1. YCo4Si (space group #187): DFT (r2SCAN) average QTAIM atomic volume of Y 14.3 Å3, average QTAIM atomic volume of Co 13.5 Å3, average QTAIM atomic volume of Si 14.4 Å3
2. starovaite (KCu5V3O13): r²SCAN+U ⟨q_Bader⟩(K) 0.88 e, ⟨q_Bader⟩(Cu) 1.28 e, ⟨q_Bader⟩(V) 2.27 e, ⟨q_Bader⟩(O) -1.08 e